Calculated properties

Sr2Pd5P2 in P4/mmm
functional: r2SCAN
DOS within ~0.4 eV of E_F: 0.351 states/eV per atom

Ca2InNi4Sb3 in C222, #21
functional: LDA
DOS within ~0.4 eV of E_F: 0.562 states/eV per atom

HfZrTi2N4 in P4/mmm, Mo substituting for Ti, 1 in 8
functional: HSE06
DOS within ~0.4 eV of E_F: 0.350 states/eV per atom

CTaW in P-3m1, #164, Nb_Ta defect (site 2 of 2), 25% Nb
functional: r2SCAN
DOS within ~0.4 eV of E_F: 0.339 states/eV per atom

Ir2Pt2Rh3 in P-1, #2
functional: r2SCAN
DOS within ~0.4 eV of E_F: 1.288 states/eV per atom

C15 NbCr2 in Fd-3m, Pb substituting for Cr, 1 in 16
functional: rVV10
DOS within ~0.4 eV of E_F: 1.029 states/eV per atom

S8Sn3Ta in P2/m, #10, P_S defect (site 1 of 4), 1 in 16
functional: r²SCAN+D3(BJ)
DOS within ~0.4 eV of E_F: 0.309 states/eV per atom

RuCo2AlC in P4/mmm, neutral C vacancy, 30-atom cell
functional: r2SCAN
DOS within ~0.4 eV of E_F: 0.565 states/eV per atom
electron spin polarization in an energy window around E_F: -48.20 %
total spin moment per cell: 10.05 μ_B
maximum site-projected spin moment: 1.178 μ_B